Simulation summary

formula, case, method, remark, result
α-cristobalite SiO2(101) surface with 4.9 single silanol groups per nm², "band of the C-H stretch of CH bonded to two C and Hf (5 modes per cell) at the reacting site after the step O-Hf(C5H5)(NMe2)(OH)* + H2O → O-Hf(C5H5)(OH)2* + HNMe2 (earlier: HfCp(NMe2)3 binds at O-H and loses NMe2 as HNMe2, then H2O replaces the grafted group's NMe2 with OH, releasing HNMe2), simulation cell of 1.6 nm²", PBEsol, such values missed their lab check in r2SCAN+rVV10; the product may have lower forms, harmonic vibrational frequency (intensity-weighted average) 3147 1/cm
near-interfacial V_Ge center in a GeO2-on-Ge(001) stack, "d = 7.9 Å into Ge from interface 1, 4 bonded Ge neighbours", HSE06, one site in one model; one charge is only metastable; a nearby site is lower; a lower state of another sort isn't counted; not converged with the cell's size; this method missed its lab check, vertical charge transition level above the Ge VBM (charge -3 → -4) 1.09 eV; relaxation energy after the vertical transition from charge -3 to -4 0.15 eV; vertical charge transition level above the Ge VBM (charge -4 → -3) 0.86 eV; relaxation energy after the vertical transition from charge -4 to -3 0.09 eV; ΔQ = (Σ mi ΔR_i²)^½ between charge states -3 and -4 2.6 amu^½ Å
bare (110) surface of NiAl, "ordered monolayer of the phosphonic acid C4H11O3P (R-PO(OH)2 → RPO3* + H2, R = butyl), areal density 4.33 nm⁻², 1-molecule supercell", BEEF-vdW on rev-vdW-DF2 geometries, this kind of calculation missed its lab check; such changes were mostly too negative, work-function modification Δϕ due to the coating -1.99 eV
amorphous Ga-Zn oxide (Ga:Zn = 1:2), "O atom (neighbours Ga at 1.80 Å (which has 4 O), Ga at 1.84 Å (5 O), Zn at 2.01 Å (4 O)), defect-free, quenched sample 4", r2SCAN, not checked against measurements; a learned potential made the glass, O 1s XPS binding energy shift (initial-state approximation) referenced to the mean of all O sites in the defect-free film -0.69 eV
gas-phase GeH4 + Al(CH3)2Cl ligand-exchange product complex before dissociation into GeH3Cl and AlH(CH3)2, total electron spin 0, ωB97X-D3(BJ), -, "ΔS(298 K, 1 bar) relative to separated reactants -133.6 J/(mol K); Hirshfeld charge of the first reactant fragment 0.08 e"
near-interface V_Si-3H complex at SiO2 on Si0.75Ge0.25(001) coherently strained to Si, "d_int = 3.5 Å (in Si0.75Ge0.25, from interface #1)", HISS, one site in one model; the same calculation in HSE06 missed its lab check, "ε(0/-1) − E_VBM, Si0.75Ge0.25 0.84 eV"
h-boron nitride, "(C_N + Mg_B) complex, at the measured lattice, charge +1, spin 1/2, about Cs symmetry, nucleus: Mg with 3 N at 2.01 to 2.10 Å and 1 C at 2.10 Å, part of the defect, 2.01 Å from the atom with the most spin", PBEsol on HSE06 geometries, -, ²⁵Mg quadrupolar coupling constant CQ -12.0 MHz; spin-up minus spin-down electron count in the atom's Voronoi cell 0.002 electrons
"aqueous conversion of [Pb(C2H7NO)2(H2O)]²⁺ (roughly square pyramidal, singlet, ligand bound by 2 alcohol OH and 2 amine N, protonated at coordinated alcohol O ×2) to [Pb(C2H7NO)2]²⁺ (seesaw, singlet, ligand bound by 2 alcohol OH and 2 amine N, protonated at coordinated alcohol O ×2)", "balanced by liquid water; ligand, in any protonation state: ethanolamine", PBE0-D3(BJ)/SMD//B3LYP-D4 with no outer waters, not checked against measurements, "standard Gibbs energy change (ΔG°, 25 °C) -5.0 kJ mol⁻¹"
an extra Rh atom in amorphous In2O3, Fermi level at mid-gap, HSE06 on r²SCAN geometries, not checked against measurements; a learned potential made the glass; charge or spin leaves the guest in some cells; an electronic state is unsure, charge state with the lowest formation energy 3 e
O interstitial in amorphous In-Ga-Zn-O (In:Ga:Zn = 2:3:1), -, DD-PBE0, "a learned potential made the glass; not checked against measurements, and a related check on crystals missed", σ of ε(0/-2) over sites 0.21 eV; standard deviation over sites of the (0/-2) transition level above the valence band maximum 0.22 eV
gaseous Sn(SH)4, name: tetrakis(sulfanyl)tin, binary-encounter-Bethe (BEB) theory on Hartree-Fock orbitals with an ωB97M-V threshold, this method missed its lab check, maximum total electron-impact ionization cross section 18.8 Å²
[MoO(C3H2O4)(H2O)3] in aqueous solution, "distorted octahedral, singlet, ligand bound by 2 carboxyl O; ligand, in any protonation state: malonate", ωB97M-V/SMD//B3LYP-D4 with no outer waters, -, Mo charge in Knizia's intrinsic atomic orbital scheme 1.43 e; intrinsic atomic orbital charge on the malonate ligand -1.36 e; mean IAO partial charge on the H₂O ligands 0.17 e; IAO charge q(O) of the oxo group -0.58 e; most positive H atomic charge (IAO) 0.443 e